DFT results

Compound  Case  Method  Remark  Result
Si vacancy on Si-terminated fluorite NiSi2(111)  non-reconstructed surface, lowest-γ termination  r2SCAN + transition-state theory with r2SCAN vibrations  this method missed its lab check on pure metals' adatoms; which defect holds an off-stoichiometry is unsure; this ideal face wouldn't be stable in equilibrium  log10 of the surface mass-transport diffusivity δD in cm³/s at 100 °C (stoichiometric crystal) -36.2; log10 of the surface mass-transport diffusivity δD in cm³/s at 300 °C (stoichiometric crystal) -26.7; log10 of the surface mass-transport diffusivity δD in cm³/s at 400 °C (stoichiometric crystal) -24.1
vacant Ir site at the Si-terminated (011) facet of IrSi (structure type MnP)  non-reconstructed surface, lowest-γ termination  r2SCAN + transition-state theory with r2SCAN vibrations  this method missed its lab check on pure metals' adatoms; the perfect crystal would probably distort at 0 K; a lower path may exist; the crystal distorts easily, so it may depend on the cell; may not be converged with the cell's size  log10 of the surface mass-transport diffusivity δD in cm³/s at 100 °C (across [100], stoichiometric crystal) -67.1; log10 of the surface mass-transport diffusivity δD in cm³/s at 300 °C (across [100], stoichiometric crystal) -46.5; log10 of the surface mass-transport diffusivity δD in cm³/s at 400 °C (across [100], stoichiometric crystal) -40.8